Calculated properties

AlP (space group F-43m) doped with 3.8×10²⁰ cm⁻³ S occupying 1.56% of the P sublattice, periodic array of neutral dopants, at the undoped r2SCAN lattice, no spin-orbit coupling | r²SCAN (remark: not checked against measurements) | carrier group velocity at the Fermi surface divided by that of the pristine host band, corrected for the array's zone folding 1 | spectral weight retained by the unfolded band at EF 96 % | relative S weight in the band's Fermi-surface states 1.8 % | site-projected band weight at the Fermi surface (replaced atom, before doping) 0.7 %
Si(100)-(2×1), with one H on each dimer atom, band of the bend of CH bonded to two C and Si (mixed with the C-C stretch of CH bonded to two C; the 2nd highest in wavenumber of 3 such; one mode per cell) at the reacting site after the step Si-H* + CoCp2 → Si-C5H5* + CoH(C5H5), 1.2 nm² cell | GGA-PBEsol (remark: not checked against measurements; the product may have lower forms; rough, from few k-points) | total in-plane IR intensity per cell (both components added) 8.5 km/mol
a-In–Ga–Zn–O with cation ratio In:Ga:Zn = 3:2:1, H atom (neighbours In at 1.86 Å (which has 3 O), In at 1.88 Å (5 O); nearest O at 2.56 and 2.66 Å) at an O vacancy with one H 2.3 Å away (charge -1; as H on metal; the missing O was bonded to 2 In and 2 Ga; the metals nearest to the vacant site are In at 1.8 Å, Ga at 2.2 Å, In at 2.4 Å, Ga at 2.4 Å and In at 2.8 Å) | LAK on r²SCAN geometries (remark: such values missed their lab check, which had only other elements; a learned potential made the glass; metals trap two of the electrons, and in HSE06 such forms are almost never as stable as charge +1) | C_Q(²H) 0.054 MHz | asymmetry parameter of the nuclear quadrupole interaction 0.55
Ta4N5 in I4/m, Os on Ta's site, rich limits set by the pure elements or spontaneous vacancies, ignoring other compounds | r²SCAN (remark: not checked against measurements) | defect formation energy of dissolved Os, Ta-rich chemical potentials, bulk Os reference 4.61 eV | defect formation energy of dissolved Os, N-rich chemical potentials, bulk Os reference 2.65 eV
amorphous SiO2 functionalized with 2.1 trimethylsilyloxy and 2.1 OH groups per nm², one impact of a neutral 50 eV Ar atom, incident along the normal, on a line that passes 1.65 Å from H 1.5 Å above the top and 0.92 Å from O 1.2 Å below the top, slab at 0 K, depths below the host's highest atom, negative above it | r²SCAN molecular dynamics (remark: the total energy wasn't well conserved; one trajectory, not a mean; a learned potential made the glass) | E_kin,slab(t = 434.7 fs) 14.08 eV
cubic BAs, point defect Au_i, in the lowest form on its migration path | r²SCAN (remark: not checked against measurements) | relaxation volume at charge +1, Fermi level at the top of the valence band 27.7 Å³ | charge-state +1 relaxation volume, Fermi level pinned to the conduction band edge 26.5 Å³
amorphous oxide of Ga and Zn in the atomic ratio 5:1, Ga atom (bonded to 4 O; 3.19 Å from the defect) at an O vacancy holding two H (charge +2; as one H on metal and a hydroxyl; the missing O was bonded to 3 Ga; nearest metals Ga at 1.8 Å, Ga at 2.0 Å, Ga at 2.2 Å, Ga at 3.1 Å and Zn at 3.6 Å) | r²SCAN (remark: not checked against measurements; a learned potential made the glass; without the cell's charged background, about 0.2 eV higher per unit of positive charge; with the core hole its sign may differ) | initial-state chemical shift of the Ga 1s binding energy from its mean in the defect-free film -0.31 eV | initial-state Ga 1s core-level binding energy shift relative to the same atom in the defect-free structure 0.09 eV
vanadium nitride V2N in No. 162, vacancy-assisted Fe migration, on V's site, paired with a vacancy of V | r²SCAN | QTAIM (Bader) net atomic charge of Fe at the saddle point 0.22 e | transition-state iron magnetic moment 2.06 Bohr magnetons | defect relaxation volume in the saddle-point configuration -1.3 Å³ | shortest Fe–N separation in the transition-state geometry 1.94 Å | shortest Fe–V separation in the transition-state geometry 2.29 Å
amorphous In-Zn oxide (In:Zn = 1:3), O atom (bonded to 2 In and 2 Zn; 3.53 Å from the defect) at interstitial H (charge +1; as a hydroxyl; nearest metals Zn at 2.3 Å, Zn at 2.4 Å, Zn at 2.5 Å, Zn at 2.8 Å and In at 3.3 Å) | r²SCAN (remark: not checked against measurements; a learned potential made the glass; includes a lasting rearrangement of the glass; without the cell's charged background, about 0.2 eV higher per unit of positive charge; with the core hole its sign may differ) | initial-state chemical shift of the O 1s binding energy from its mean in the defect-free film 0.01 eV | initial-state O 1s core-level binding energy shift relative to the same atom in the defect-free structure 0.10 eV
tungsten nitride W2N in No. 141, free-standing (100) slab, 0.21 nm thick,, 1 atomic layer | r²SCAN (remark: magnetic here, unlike the bulk, perhaps spuriously) | highest atom-resolved magnetic moment 1.55 Bohr magnetons | minimum atomic magnetic moment m_min (negative when opposite to the largest moment) -1.55 Bohr magnetons | net magnetic moment per 6-atom cell (sum of atomic moments) 0.00 Bohr magnetons
Cl-covered diamond(100) at 2.0 Cl atoms/nm², starting from the clean (2×1) symmetric-dimer surface, 1.01 nm² cell | RPBE//r²SCAN+rVV10 (remark: r2SCAN+rVV10 missed its lab check on level shifts; r2SCAN+rVV10's magnetism here may be an artefact) | ΔE_vac vs. the unmodified surface (referenced to the potential deep in the slab) 0.05 eV
substitutional Ta on the Ir site at the Σ3 (111)[1-10] symmetric tilt grain boundary of CsCl-type IrAl, one solute atom per 0.62 nm² | RPBE (remark: not checked against measurements) | minimum segregation energy over all sites, relative to a substitutional site in bulk IrAl (negative if bound) -1.29 eV
amorphous In-Ga-Zn oxide (In:Ga:Zn = 1:1:2), O atom (neighbours Zn at 1.95 Å (which has 4 O), Ga at 1.98 Å (5 O), Zn at 2.08 Å (4 O), In at 2.48 Å (6 O)), defect-free, quenched sample 6, 1 eV broadening, energy scale calibrated to ZnO's measured peak | LAK with a full core hole on r²SCAN geometries (remark: such values missed their lab check; a learned potential made the glass) | oxygen K-edge XAS onset (0.25 Mb cross-section threshold) 531.80 eV | O K-edge XAS centroid (528–548 eV) 538.28 eV | photon energy of the 1st of 2 absorption maxima at the oxygen K edge 533.7 eV | energy position of oxygen K-edge XANES peak 2 of 2 545.3 eV
reaction Ru(CH2CHCHCH2)(PhEt)* → Ru(CH2CHCHCH2)* + PhEt* on Ru(10-11), PhEt: ethylbenzene | r²SCAN+rVV10//rev-vdW-DF2 (remark: the same calculation in rev-vdW-DF2 missed its lab check; an adsorbate's ring lies on the surface, and has nearly left its metal) | Ea from the adsorbed reactant 0.07 eV
aqueous cleavage of the Si-Si bond of SiF2-Si on an edge of a ten-atom silicon cage capped with H, as on a (100) face (a cluster model of silicon), by F⁻ with NH4⁺, 3 further explicit waters, etchant at 1 mol/L, its parts already together, associative path | ωB97M-V/SMD//B3LYP-D4 (remark: this method missed its lab check; no saddle was found, so a constrained structure stands in for it; in ωB97M-V/SMD it lies below a neighboring minimum, so is no barrier from that side) | Gibbs free energy ΔG at 25 °C of the second transition state, in which the Si–Si bond breaks, referenced to infinitely separated reactants 25.9 kJ/mol
amorphous In-Ga oxide (In:Ga = 1:2), O atom (bonded to 2 In and 1 Ga; 2.61 Å from the defect) at an O vacancy holding one H (charge +1; as H on metal; the missing O was bonded to 2 Ga; nearest metals Ga at 1.8 Å, Ga at 2.0 Å, Ga at 2.7 Å, In at 3.3 Å and In at 3.6 Å) | LAK on r²SCAN geometries (remark: such values missed their lab check; a learned potential made the glass) | ¹⁷O QCC (C_Q) 5.32 MHz